Calculated properties

15R-silicon carbide (R3m, No. 160), +1.6% uniaxial strain along [11-20]; revPBE0; calculated smallest direct gap 4.984 eV; energy relative to the unstrained cell 3.964 meV/atom; uniaxial stress, positive in tension 7.584 GPa; vs lab value: unstrained SiC (cubic, F-43m): smallest direct gap = 6.0 eV (300 K)
Cu3Au-type MnPt<sub>3</sub>, +1.6% biaxial strain in the (110) plane, other dimensions held; PET-OMat-S (machine-learned potential); energy relative to the unstrained cell 9.963 meV/atom; mean in-plane stress, positive in tension 6.447 GPa
Rb<sub>2</sub>AuCuSe<sub>2</sub> (C2/m, No. 12), -2% uniaxial strain along [001]; hybrid DFT (HSE06); calculated smallest direct gap 2.329 eV
W<sub>2</sub>RuPt<sub>3</sub>Ni<sub>2</sub> (Fmmm, No. 69); DFT-PBEsol; formation energy -0.07 eV/atom